Simulation summary

| compound | symmetry | case | method | remark | result |
|---|---|---|---|---|---|
| Sc₂Si₄O₁₁ | P1̄, #2 | +0.8% uniaxial strain along [100] | r²SCAN+rVV10 | - | computed minimum vertical band gap 4.715 eV |
| Hf₄V₅ | I4/mmm, #139 | - | r²SCAN-L | - | average DOS within approximately ±0.2 eV of the Fermi level 1.499 states/eV per atom; near-EF spin polarization -22.73 %; maximum site-projected spin moment 1.720 μ_B |
| HfZr₂Hg₃ | I4/mmm, #139 | on the lattice of HfZr2Zn3 | r²SCAN | doubtful: the average over energy may be far from the value at the Fermi level itself, and can even change the other way | average DOS within approximately ±0.4 eV of the Fermi level 0.539 states/eV per atom |
| Pb₄MgSe₂Te₃ | I4mm, #107 | - | r²SCAN+rVV10 | doubtful | hole effective mass (harmonic mean over directions) 0.200 mₑ |
| ordered Hf₀.₅Zr₀.₅SiAs | P4mm, #99 | on the lattice of HfZrGe2As2 | HSE | - | computed band gap 0.00 eV |
| Ag5FCl4 | I4/mmm | +1.2% biaxial strain in the (001) plane | GFN1-xTB (tight binding) | - | total energy per atom referenced to zero strain 1.720 meV/atom; ⟨σ∥⟩ (tension positive) 1.010 GPa |
| Nb6FeRu | Pm-3 | - | PET-OMat-S (machine-learned potential) | - | longitudinal wave velocity of the polycrystalline aggregate 5.782 km/s; S-wave velocity of the polycrystalline material 2.869 km/s; θD^el 373.1 K |
| NiCo2Ga3 | P4/mmm | - | LDA | - | average volume per atom 11.4 Å³/atom |
| ScZrTaO₆ | P4₂nm, #102 | at 20 GPa | SevenNet-0 (machine-learned potential) | - | average volume per atom 11.5 Å³/atom |
| Pb₂BiTaO₆ | C2/m, #12 | - | GGA-PBEsol | - | E_form -1.81 eV per atom |
| NaSrSbCl₆ | P312, #149 | - | LDA | doubtful: it includes the strain energy of another functional's geometry | E_form -1.76 eV per atom |
| C8H18N2Te4 | C2/m | -1.5% biaxial strain in the (100) plane | HSE06+D3(BJ) | - | me* 1.25 mₑ |